Q: What does GGA-PBEsol give for Co8Nb (space group I4/mmm)?
A: The density of states within about 0.2 eV of the Fermi energy is 1.105 states/eV per atom, the spin polarization near EF is -64.78 % and the highest spin moment of any atom is 1.450 μB.